DFT results

At the PBE0-D3(BJ) level, the gas-phase reaction SiCl3(NEtMe) → SiCl2(NEtMe) + Cl shows a Si-Cl bond length to the leaving ligand in the reactant of 2.049 angstrom, a sum of Wiberg-Mayer bond orders to the leaving ligand of 0.85, a relaxed bond stiffness (inverse compliance) of the bond being cleaved of 269 N/m, a sum of Bader atomic charges over the leaving ligand in the reactant of -0.77 e and a bond snapping energy (electronic, unrelaxed fragments) of 460 kJ mol⁻¹.

At the r2SCAN+rVV10 level, an adsorbed nickel cluster of 6 atoms on clean α-Al2O3(0001) (lowest heaped or upright form) shows a minimum Ni–Ni distance within the cluster of 2.23 angstrom, a nearest-neighbour distance to surface O of 1.94 angstrom, a Q_Bader of the cluster of -0.02 e, a net spin magnetisation of the cluster by Hirshfeld partitioning of 6.0 μ_B and a cluster–support adhesion energy, E_adh (gas-phase cluster fixed in the adsorbed geometry as reference, positive for binding) of 6.91 eV.